DFT results

BaCaPb2Sn4O12 (P4/mmm, #123) by SevenNet-0 (machine-learned potential) (remark: doubtful: the cell and its end members may not have kept one structure) => enthalpy of mixing ΔH_mix from the P4/mmm end members BaPbSn2O6 and CaPbSn2O6 3.478 meV/atom